Computed values

amorphous InGaZnO₄ quenched at 270 K/ps, In atom (bonded to 6 O; 2.68 Å from the defect) at interstitial H (charge +1; as a hydroxyl; nearest metals Ga at 2.4 Å, Ga at 2.6 Å, In at 2.7 Å, In at 2.8 Å and Ga at 2.9 Å) by DFT (r2SCAN) (remark: such values missed their lab check, which had only other elements; a learned potential made the glass) -> ¹¹⁵In quadrupole coupling C_Q (eQV_zz/h) 233 MHz, EFG asymmetry parameter η 0.78
a-In–Ga–Zn–O with cation ratio In:Ga:Zn = 2:1:1, In atom (with a share of the trapped electrons; neighbours O at 2.10, 2.17, 2.24 and 2.35 Å; nearest metal In at 2.91 Å; 3.29 Å from the defect) at interstitial H (charge -1; as a hydroxyl; nearest metals Zn at 2.4 Å, Ga at 2.9 Å, In at 2.9 Å, In at 2.9 Å and In at 3.0 Å) by HSE06 on r2SCAN geometries (remark: such values missed their lab check, which had only other elements; a learned potential made the glass; it may ionize in a larger cell; metals trap two of the electrons, and in HSE06 such forms are almost never as stable as charge +1) -> ¹¹⁵In quadrupole coupling C_Q (eQV_zz/h) -125 MHz, EFG asymmetry parameter η 0.61
a-In–Ga–Zn–O with cation ratio In:Ga:Zn = 1:3:2, In atom (with a share of the trapped electrons; neighbours O at 2.25, 2.30, 2.35, 2.56 and 2.64 Å; nearest metal Zn at 2.84 Å; 3.27 Å from the defect) at interstitial H (charge -1; as a hydroxyl; nearest metals Ga at 2.3 Å, Zn at 2.6 Å, Ga at 2.7 Å, Zn at 2.9 Å and Zn at 3.3 Å) by LAK on r2SCAN geometries (remark: such values missed their lab check, which had only other elements; a learned potential made the glass; metals trap two of the electrons, and in HSE06 such forms are almost never as stable as charge +1) -> ¹¹⁵In quadrupole coupling C_Q (eQV_zz/h) -229 MHz, EFG asymmetry parameter η 0.39
a-In–Ga–Zn–O with cation ratio In:Ga:Zn = 5:1:3, In atom (with a share of the trapped electrons; neighbours O at 2.11, 2.20, 2.20, 2.22 and 2.49 Å; nearest metal In at 2.84 Å; 2.12 Å from the defect) at an O vacancy (charge 0; the missing O was bonded to 3 In and 1 Ga; nearest metals In at 2.0 Å, In at 2.1 Å, In at 2.3 Å, Ga at 2.6 Å and In at 3.5 Å) by DFT (r2SCAN) (remark: such values missed their lab check, which had only other elements; a learned potential made the glass; it may ionize in a larger cell; the sign means little, as η is near 1) -> ¹¹⁵In quadrupole coupling C_Q (eQV_zz/h) -203 MHz, EFG asymmetry parameter η 0.81